DFT (r2SCAN) predicts that orthorhombic BaCu₄Al(100) [Cmmm] has a surface energy of 0.85 J/m2.

DFT (r2SCAN) predicts that orthorhombic BaSi₂P₂ON₆(100) [Pmn2₁] has a surface energy of 1.09 J/m2.

DFT (r2SCAN) predicts that rhombohedral Ba₄Pd₁₁Cd₂(0001) [R-3m] has a surface energy of 0.34 J/m2.

DFT (r2SCAN) predicts that the (221) surface of A15 Mo3Si [Pm-3n] has a surface energy of 3.04 J/m2.

r2SCAN+rVV10 gives the (110) surface of Zn(OH)2 [P212121] a surface energy of 0.74 J/m2.

DFT (r2SCAN) gives the (331) surface of Au2CuAl [Fm-3m] a surface energy of 1.13 J/m2.

DFT (r2SCAN) predicts that the (01-11) surface of Y2O2Se [P-3m1] has a surface energy of 0.70 J/m2.

DFT-PBE gives cubic Y₂RuPd(331) [Fm-3m] a surface energy of 1.35 J/m2.

r2SCAN+rVV10 gives orthorhombic La₅P₄Se(010) [Immm] a surface energy of 0.80 J/m2.

DFT (r2SCAN) gives orthorhombic CsNaPd₄As₄(100) [Amm2] a surface energy of 0.30 J/m2.

r2SCAN+rVV10 predicts that cubic Y₂OsHg(100) [Fm-3m] (remark: perhaps lowered by a distortion) has a surface energy of 1.42 J/m2.

DFT (r2SCAN) predicts that hexagonal Ba₂NiSi₃(11-20) [P-62m] (spin-restricted) has a surface energy of 0.66 J/m2.

r2SCAN+rVV10 gives the (100) surface of CuHgIO6 [C2/m] a surface energy of 0.23 J/m2.

DFT-PBE predicts that the (111) surface of CsCl-type MgPd [Pm-3m] has a surface energy of 1.26 J/m2.

DFT (r2SCAN) predicts that orthorhombic RhPtGe(001) [Pnma] has a surface energy of 1.56 J/m2.

DFT-PBE gives the (311) surface of CeTe [Fm-3m] a surface energy of 0.72 J/m2.

r2SCAN+rVV10 predicts that the (011) surface of orthorhombic Ca2Si [Pnma] has a surface energy of 0.91 J/m2.

r2SCAN+rVV10 predicts that the (001) surface of HfSiSe [P4/nmm] has a surface energy of 0.34 J/m2.

r2SCAN+rVV10 predicts that a (110)-oriented surface of tetragonal CsNbO₃ (cesium niobate) [I4/mmm] (alt. termination) (remark: perhaps lowered by a distortion) has a surface energy of 0.86 J/m2.

r2SCAN+rVV10 gives trigonal CsPd₃Bi₂(0001) [P-3m1] a surface energy of 0.43 J/m2.

DFT (r2SCAN) gives the (0001) surface of Cs2Pd3Bi [R-3m] (remark: perhaps lowered by a distortion) a surface energy of 0.16 J/m2.

DFT (r2SCAN) predicts that the (0001) surface of NaHf4P5 [P63/mmc] has a surface energy of 0.68 J/m2.

r2SCAN+rVV10 predicts that the (01-12) surface of Ba2MgB6O12 [R-3] has a surface energy of 0.79 J/m2.

DFT-PBE predicts that zinc-blende mercury selenide(001) [F-43m] (alt. termination) has a surface energy of 0.89 J/m2.

DFT (r2SCAN) gives the (010) surface of CaAu12Pb3Bi2 [Imm2] a surface energy of 0.67 J/m2.

r2SCAN+rVV10 predicts that rhombohedral CaMg₂Cl₆(0001) [R-3] has a surface energy of 0.09 J/m2.

r2SCAN+rVV10 gives orthorhombic YbPtGe(100) [Pnma] a surface energy of 1.62 J/m2.

DFT (r2SCAN) predicts that cubic PtGa(110) [Pm-3m] has a surface energy of 0.69 J/m2.

r2SCAN+rVV10 gives cubic LiPdIn₂(311) [Fm-3m] a surface energy of 1.11 J/m2.

DFT (r2SCAN) gives hexagonal BaCuAs(10-12) [P6₃/mmc] a surface energy of 0.65 J/m2.

DFT (r2SCAN) gives tetragonal Ce₂N₂Te(105) [I4/mmm] a surface energy of 0.79 J/m2.

DFT-PBE predicts that the (110) surface of antiperovskite Ba3SnO [Pm-3m] has a surface energy of 0.42 J/m2.